At the MACE-MPA-0 (machine-learned potential) level, In5AlSb3As3 (P3m1) shows an average volume per atom of 32 Å³/atom.
At the rev-vdW-DF2 level, trigonal ordered GaSe₀.₆₂₅S₀.₃₇₅ (P3m1) ((0001) plane strained biaxially by +2%) shows an average volume per atom of 24 Å³/atom.
At the r2SCAN meta-GGA level, hexagonal zirconium titanium germanide ZrTiGe (P6̄2m) (under an applied pressure of 10 GPa) shows an a of 7.169 Å, a lattice constant c of 3.524 Å, a volumetric mass density of 6.724 g/cm³, a mean NN distance of 2.684 Å, a shortest bond length from Zr to its first coordination sphere of 2.601 Å and a d_max from Zr to its first coordination shell of 2.660 Å.
At the DFT (PBEsol) level, InGaAlN3 (P3m1) shows a bulk modulus K of 168 GPa.